DFT results

We ran strained cells' stresses (r2SCAN) on BaMg$_{4}$SnBi$_{2}$ (space group R$\bar{3}$m, No. 166) (temperature: 900, bands: hse06, carriers: electrons, doping: 19) and found that its longitudinal (P-wave) modulus fed into AMSET is 76 GPa.
We ran isotropic Eliashberg theory in r2SCAN on BaCuGe (space group P6$_{3}$/mmc, No. 194) (spin-orbit: if heavy) and found that its T$_{c}$ from the isotropic Eliashberg equations using r2SCAN with any SOC correction applied is 0.5 K.
We ran r2SCAN meta-GGA on MoAlB$_{4}$ (space group P6/mmm, No. 191) and found that its D$_{calc}$ is 5.36 g/cm3, its signed distance to the hull of all other phases (positive above) is 85 meV/atom, its cohesive energy is 5.84 eV atom⁻¹ and its total density of states (TDOS) at E$_{F}$ is 0.38 per eV per atom.
When Li$_{2}$CdPO$_{3}$N (space group Pmn2$_{1}$, No. 31) is calculated with HSE06 hybrid DFT, the heat of formation is -1.69 eV atom⁻¹.
When Fe$_{7}$Ni$_{5}$ (space group Cmmm, No. 65) is calculated with r2SCAN meta-GGA, the shear modulus μ is 63 GPa and the modulus of elasticity in tension is 171 GPa.
When NdRhGe$_{3}$ (space group I4mm, No. 107) is calculated with r2SCAN meta-GGA, the coherence length ξ of the defect-free superconductor calculated with the r2SCAN functional is 1617 nm, the defect-free London length λ$_{L}$ with the r2SCAN functional is 57 nm, the λ⟨ω²⟩ (r2SCAN) is 118 meV², the logarithmic average phonon frequency ω$_{log}$ in r2SCAN is 13.8 meV and the thermodynamic critical magnetic field at 0 K is 3 mT.
When Zn$_{2}$AlTaN$_{4}$ (space group Pc, No. 7) is calculated with HSE06 hybrid DFT, the heat of formation is -0.82 eV atom⁻¹.
We ran r2SCAN meta-GGA on the (112) facet of indium bismuthide (space group P4/mmm, No. 123) and found that its vacuum work function is 4.07 eV.